First-principles data

r2SCAN+rVV10 predicts that polar orthorhombic (Pca21) Hf0.5Zr0.5O2 with Cd on 9.38% of the cation sites and compensating vacancies on 4.69% of the O sites (stress-free, Zr15Hf14Cd3O61 SQS supercell, one configuration) (remark: the polar phase is strongly distorted; a more distorted form of the stress-free polar phase is lower) has an ECN of O of 3.3 and a mean interatomic distance from O to its bonded neighbors of 2.137 angstrom. r2SCAN+rVV10 predicts that a shorted capacitor of wurtzite AlN (0001) between Ta(110) electrodes (8 cation planes thick, bcc Ta strained to fit the film, abrupt single-domain model) (remark: not checked against measurements) has a through-thickness electric field in the film (positive along P, negative against it) of 3.8 MV/cm. HSE predicts that a regular Si-N bond near the interface of Si3N4 on Si(001) (0.5 Å into the Si from interface 1, total charge 0, reaction: Si-N + H2 → Si-H + H-N) (remark: one path at one site in one model; not checked against measurements) has a barrier for the forward reaction of 1.45 eV, a reverse energy barrier of 1.62 eV and an energy of reaction (final minus initial state) of -0.17 eV. RPBE//r2SCAN+rVV10 predicts that the reaction O-H* + HfCl4 → O-HfCl3* + HCl (first ligand exchange) on AlN(10-10) fully covered by OH on the top Al sites and H on the top N sites, one per site (0.93 nm² surface cell) (remark: r2SCAN+rVV10 missed its lab check on barriers; a lower path may exist) has an activation energy from the adsorbed state of 0.98 eV and a relative energy of the transition state (zero = separated reactants) of 0.37 eV. optB88-vdW//rev-vdW-DF2 predicts that the loss of one H atom from adsorbed CH3C(N)NC(CH2)CH2O to the Cu(111) surface, leaving CH3C(N)NC(CH2)CHO* and H* (remark: the same calculation in rev-vdW-DF2 missed its lab check) has a reaction barrier measured from the adsorbed reactant of 0.97 eV. transition-state theory on ωB97M-V//r2SCAN+rVV10 predicts that the reaction O-H* + MoOF4 → O-MoF4(OH)* on amorphous Ta2O5 film surface with an areal OH density of 4.7/nm² (A = 1.27 nm², P = 10 Pa) (remark: r2SCAN+rVV10 missed its lab check on sticking probabilities; a lower path may exist; a proton moves first, over the path's highest saddle; includes a surface proton's move; one patch of a glass that a learned potential made; other bonds change too; the product can fall back, so it assumes a further step that takes 1 s; the slab has a lower form) has a log10 of the net rate per site in s⁻¹ at 150 °C, ignoring competing reactions of -4.6, a log10 of the net rate per site in s⁻¹ at 250 °C, ignoring competing reactions of -3.7, a log10 of the net rate per site in s⁻¹ at 350 °C, ignoring competing reactions of -4.0 and a log10 of the net rate per site in s⁻¹ at 450 °C, ignoring competing reactions of -5.3. scalar-relativistic CCSD(T) predicts that a pair of neutral Kr and W atoms in vacuum (state: lowest found, energy reference: free atoms) (remark: not checked against measurements; lacks spin-orbit coupling, which matters here) has an interatomic potential energy U(r) at r = 3 Å of 0.111 eV and an interatomic potential energy U(r) at r = 3.25 Å of 0.027 eV. r²SCAN gives an In atom (bonded to 5 O and 1 H; to 5 O without the defect; 2.13 Å from the defect) at an O vacancy holding two H (charge 0; as two H on metals; the missing O was bonded to 1 In, 1 Ga and 1 Zn; nearest metals Zn at 1.9 Å, Ga at 1.9 Å, In at 2.3 Å, Zn at 3.4 Å and Zn at 3.5 Å) in amorphous mixed oxide of indium, gallium and zinc in the atomic proportions 5:1:6 (remark: not checked against measurements; a learned potential made the glass; with the core hole its sign may differ) an In 1s XPS binding energy shift (initial-state approximation) referenced to the mean of all In sites in the defect-free film of -0.15 eV and an initial-state contribution to the In 1s binding energy shift, referenced to the same atom with no defect present of -0.18 eV. HISS predicts that a peroxide defect formed by hole self-trapping (charge state +2) in a-InGaZnO4 (on atoms within a few Å of an O site at the top of the valence band, originally bonded to Zn at 1.95 Å, Ga at 1.95 Å, Zn at 2.00 Å, In at 2.17 Å) (remark: a learned potential made the glass; not checked against measurements, and a related check on crystals missed; one site in one model) has an E_CBM - E(2+/0) of 2.33 eV and an E(2+/0) - E_VBM of 0.93 eV. a collision-limit estimate on ωB97M(2)//PBE0-D3(BJ) gives the gas-phase reaction ZnMe2(NHMe2) → ZnMe2 + HNMe2 (remark: not checked against measurements; at the collision or kT/h limit) a log10 of an upper bound on the high-pressure rate constant in s⁻¹ at 300 °C of 13.1. LAK on r2SCAN geometries gives an O atom (neighbours Ga at 1.84 Å (which has 3 O), Ga at 1.84 Å (4 O), Zn at 1.98 Å (4 O); 2.98 Å from the defect) at an O vacancy (charge +1; the missing O was bonded to 1 Ga and 2 Zn; nearest metals Ga at 1.7 Å, Zn at 2.0 Å, Zn at 2.1 Å, Zn at 2.9 Å and Zn at 3.8 Å) in amorphous Ga-Zn-O with Ga:Zn = 1:1 (remark: a learned potential made the glass; this form is never the stable one in HSE06) a s-projected atomic spin population (PAW sphere) of 0.006 electrons and a p-projected spin density integrated over the atomic PAW sphere of 0.058 electrons. r2SCAN+rVV10 gives 4-atom Mo cluster on the TiN(111) surface terminated with a monolayer of F substituting for the next N layer (most favorable lying-down configuration) (remark: an idealized termination; the flat form isn't level) a minimum Mo-Mo interatomic distance in the cluster of 2.26 angstrom, a distance to the nearest surface F atom of 2.21 angstrom, a total Bader charge of the cluster of 0.96 e, a total Hirshfeld spin moment of the cluster of 1.0 μB and an energy to detach the cluster from the support with its shape held frozen (positive if bound) of 1.35 eV. RPBE//r2SCAN+rVV10 predicts that the reaction PH3(g) → PH2* + H* (dissociative adsorption) at neighbouring atoms of two dimers in one row (bare Ge and bare Ge) on clean Ge(001)-(2×1) surface (2.56 nm² surface cell) (remark: not checked against measurements) has a pre-reaction adsorption energy, negative when bound of -0.40 eV and a reaction energy relative to the separated reactants of -0.62 eV. r2SCAN+rVV10 predicts that one Ga atom on free-standing monolayer 1T-HfS2 with two S vacancies, one in each face and as close as they can be (remark: this method missed its lab check; may not be converged) has a transition-state energy for penetration relative to the free atom of -2.13 eV, an energy at the through-sheet saddle point with respect to bulk gallium of 0.90 eV and a relative energy of the pass-through transition state (zero: adatom on pristine sheet) of 0.08 eV. optB88-vdW//r2SCAN+rVV10 gives the reaction O-[C4H12NSi]* + MoCl5 → O-MoCl4* + [C4H12NSi]Cl* at a full inhibitor layer of bis(dimethylamino)dimethylsilane (bound by SiMe2(NMe2)2 + H* → SiC4H12N* + C2H7N; 2.0 per nm²), less one molecule per cell, on amorphous TiO2 film surface with an areal OH density of 4.1/nm² (1.46 nm² supercell) (remark: not checked against measurements; an unconfirmed saddle; one patch of a glass that a learned potential made) a ΔETS (vs. separated reactants) of 0.09 eV and an activation barrier from the adsorbed state of 1.64 eV. DD-r2SCAN predicts that a substitutional Cd impurity at the Si site (Cd_Si) in 4H-SiC (P6_3mc, hexagonal) (Si(h) site, total magnetization 2 μ_B (q = 0) and 1 μ_B (q = -1)) has an E(0/−) - E_VBM of 1.09 eV and an E_CBM - E(0/−) of 2.42 eV. PBEsol ΔSCF on r2SCAN+rVV10 geometries gives a Zr atom (in Cl3Zr; bonded to 3 Cl, and to 4 N of the surface) of the adsorbed product of the step N-H* + ZrCl4 → N-ZrCl3* + HCl on (0001) surface of β-Si3N4 with NH2 and NH coverages of 6.0 and 6.0 nm⁻² (at a coverage of 0.67/nm²) (remark: not checked against measurements; the product may have lower forms; less sure, as electrons probably drifted into a level that the hole pulls down; less sure for a transition metal in a compound) a shift in Zr 3d5/2 core ionisation energy relative to zirconium attached to 4 Cl in ZrCl4 gas of -3.96 eV. r2SCAN with spin–orbit coupling predicts that YNiSi (Pnma, orthorhombic) (r2SCAN-relaxed structure, b < a < c) has a Sharvin conductance per unit area through the (111) plane of 0.544 ×10¹⁵ S/m². r2SCAN with HSE06 band edges + a polaron self-interaction correction gives Al in an interstitial position (Al_i) in monoclinic ZrO2 (P2_1/c, monoclinic) (remark: a lower state may be missing; a charge may not be stable) an E_ZPL (hole capture, initial charge +2) of 4.19 eV, a Franck–Condon shift for hole capture at charge +2 of 0.92 eV, an average vibrational quantum for hole capture by a center of charge +2 of 75 meV, a lower bound on the HR factor for hole capture at charge +2 of 12.4, a classical activation barrier to radiationless hole capture at a centre of charge +2 of 2.88 eV and a 300 K emission peak width (FWHM) for capture of a VBM hole by the +2 charge state of 0.65 eV. r2SCAN with HSE06 band edges predicts that interstitial H in B4C (Cm) (remark: a lower state may be missing) has a highest thermodynamically stable charge state of 1 e and a minimum stable charge state of -1 e. rev-vdW-DF2 predicts that the splitting of surface-bound Ta(CH3)2 into surface-bound Ta(CH3) and CH3 on the nitrogen-terminated (10-11) face of the epsilon phase of TaN (remark: this method puts whole depositions too far uphill) has a reaction energy relative to isolated adsorbed species, without coadsorbate interactions of 0.16 eV. LAK on r2SCAN geometries predicts that a Zn atom (bonded to 4 O; 3.74 Å from the defect) at interstitial H (charge -1; as H on metal; nearest metals Zn at 1.6 Å, Zn at 1.7 Å, In at 2.7 Å, Zn at 2.7 Å and In at 2.8 Å) in amorphous In-Zn-O with In:Zn = 1:3 (remark: such values missed their lab check; a learned potential made the glass; usually not the lowest form at this charge) has a ⁶⁷Zn C_Q of 20.4 MHz. scalar-relativistic Hartree-Fock predicts that a pair of neutral C and Rb atoms in vacuum (state: lowest found, energy reference: free atoms) (remark: not checked against measurements) has an interatomic potential energy U(r) at r = 0.125 Å of 10433.1 eV, an interatomic potential energy U(r) at r = 0.15 Å of 7521.6 eV, an interatomic potential energy U(r) at r = 0.2 Å of 4347.4 eV, an interatomic potential energy U(r) at r = 0.25 Å of 2809.0 eV, an interatomic potential energy U(r) at r = 0.3 Å of 1922.2 eV and an interatomic potential energy U(r) at r = 0.35 Å of 1328.3 eV. optB88-vdW//rev-vdW-DF2 predicts that the reaction N2* → 2 N* on Al-terminated γ-TiAl(110) (remark: not checked against measurements) has a reaction energy relative to isolated adsorbed species, without coadsorbate interactions of -3.06 eV.